Calculated properties

Calculations on Al on the Cu site at the (101)[010] symmetric tilt grain boundary of θ-CuAl2 (1.08 solute atoms/nm²) with GGA-PBEsol (remark: not checked against measurements; a lower structure of the clean boundary exists; the solute's site lies off the boundary plane) yield a segregation energy relative to the equivalent site in bulk CuAl2 (negative if bound), most stable site of -0.02 eV.